## HgGaAlTe4 in #82
HSE06 results
calculated smallest valence-to-conduction band separation at the same k-point: 1.60 eV

## LuHfNbO6 in P1
r²SCAN results
calculated smallest valence-to-conduction band separation at the same k-point: 4.04 eV

## Cs2SnTeS2 in #12
HSE06 results
calculated smallest valence-to-conduction band separation at the same k-point: 2.84 eV

## CsTlOF2 in #36
HSE06 results
calculated smallest valence-to-conduction band separation at the same k-point: 3.91 eV
density: 6.05 g/cm^3

## PdBrCl in P21/m
HSE06 results
calculated smallest valence-to-conduction band separation at the same k-point: 2.45 eV

## Rb2In3 in #139
HSE06 results
calculated smallest valence-to-conduction band separation at the same k-point: 0.49 eV

## InAlSiSe4 in #82
HSE06 results
calculated smallest valence-to-conduction band separation at the same k-point: 2.34 eV

## Sr2CaZnSn2 in #26
HSE06 results
calculated smallest valence-to-conduction band separation at the same k-point: 0.20 eV
energy relative to competing phases: 63 meV atom⁻¹

## CaEu2H6 in P-62m
r2SCAN+rVV10 results
calculated smallest valence-to-conduction band separation at the same k-point: 0.22 eV

## CsIF4 in #140
HSE06 results
calculated smallest valence-to-conduction band separation at the same k-point: 4.81 eV
density: 3.73 g/cm^3
energy relative to competing phases: -63 meV atom⁻¹

## thallous iodide in #88
HSE06 results
calculated smallest valence-to-conduction band separation at the same k-point: 2.92 eV
observed: TlI (Cmcm): band gap = 2.79 eV

## Li2SiTeO6 in #5
HSE06 results
calculated smallest valence-to-conduction band separation at the same k-point: 5.63 eV

## sulfur(IV) chloride in #160
r2SCAN+D4 results
calculated smallest valence-to-conduction band separation at the same k-point: 3.00 eV

## Cu3InSnSe5 in #1
HSE06 results
calculated smallest valence-to-conduction band separation at the same k-point: 0.35 eV

## Sb2TeSe2 in R3m
HSE06 results
calculated smallest valence-to-conduction band separation at the same k-point: 0.64 eV

## Be2PH in #166
HSE06 results
calculated smallest valence-to-conduction band separation at the same k-point: 3.32 eV